Computed values

ScTi2N2 [C2/m] was studied in r²SCAN, where its cell volume per atom equals 12.1 A^3/atom.
Within r²SCAN, Cd5Te4S [R3m] is found to have a rigidity modulus of 14 GPa and an elastic modulus of 39 GPa.
An isolated Mg solute atom in hexagonal Ti₄AgC₃ [P6₃/mmc] was studied in r²SCAN, where its Mg solution enthalpy equals -0.11 eV, its Mg dissolution enthalpy under solute-saturated conditions equals 0.42 eV and its misfit volume of Mg equals 3.2 Å3.
Mn replacing In (Mn_In) in monoclinic InAl₃N₄ [Cm] was studied in r2SCAN, against HSE06's band edges, where its donor ionisation energy (EC − ED) equals 1.95 eV, its acceptor level above the VBM equals 2.48 eV and its deepest defect level measured from the nearest band edge equals 1.55 eV.
Within r²SCAN, monoclinic RuNbO₄ [C2/m] (spin-unpolarized) is found to have a volumetric mass density of 6.43 g cm⁻³, an atomization energy per atom of 6.02 eV atom⁻¹ and a density of states at the Fermi level of 0.581 per eV per atom.
Cu in an interstitial position (Cuᵢ) in tetragonal MgCdSi₂As₄ [I-4] was studied in a hydrogen-like model (on r2SCAN's band mass) (remark: a hydrogen-like estimate), where its donor ionisation energy EC − ED calculated with DD-RSH-CAM equals 0.03 eV and its DD-RSH-CAM energy separation between the deepest defect level and the nearer of the VBM and CBM equals 0.03 eV.
Within HSE06 with spin-orbit coupling, GeNbTe6 [C2/m] is found to have a theoretical energy band gap of 0.00 eV.
Within HSE06, as a correction to r2SCAN+rVV10, the (010) surface of CdAlAsSe [Pca21] (against: water) is found to have a HSE06 ionization potential of 5.64 eV and a depth of the HSE06 conduction band minimum below the vacuum level of 3.38 eV.